r²SCAN+rVV10 predicts that the point defect La_K^{×} in potassium lanthanum titanium oxide (KLaTi2O6) (space group Imm2) (40-site supercell, all Δμ = 0 relative to the elemental phases) (remark: doubtful) has a defect formation energy of -3.62 eV.
DFT (LDA) gives strontium aluminum gallium telluride (Sr4AlGaTe8) (space group Pm) an electronic density of states near the Fermi level (within about 0.4 eV) of 0.093 states/eV per atom.